| crystal | space group | functional | result |
|---|---|---|---|
| palladinite (palladium oxide) | - | PET-OMAD-S (machine-learned potential) | Hill-averaged shear modulus G$_H$ 33.87 GPa; isotropic Young's modulus in the Voigt–Reuss–Hill (VRH) scheme 95.16 GPa; second-order elastic constant C$_{11}$ 212.6 GPa; second-order elastic constant C$_{12}$ 98.78 GPa; second-order elastic constant C$_{13}$ 163.2 GPa; second-order elastic constant C$_{33}$ 325.3 GPa |
| HfPdGeSi | Pmn2$_1$ | PET-MAD-S 1.6 (machine-learned potential) | Hill-averaged shear modulus G$_H$ 21.28 GPa; isotropic Young's modulus in the Voigt–Reuss–Hill (VRH) scheme 60.34 GPa; Poisson's ratio ν$_H$ in the Hill approximation 0.418; isotropic aggregate V$_P$ 4.036 km/s; polycrystalline transverse sound velocity 1.517 km/s; Debye temperature Θ$_D$ from the average sound velocity 198.1 K |